Q: What does r²SCAN-D4//PBE0-D3(BJ) give for the gas-phase reaction [Zr(NH2)4]2 → 2 Zr(NH2)4 (remark: not checked against measurements)?
A: The enthalpy change of dissociation at 298 K is 147.5 kJ/mol.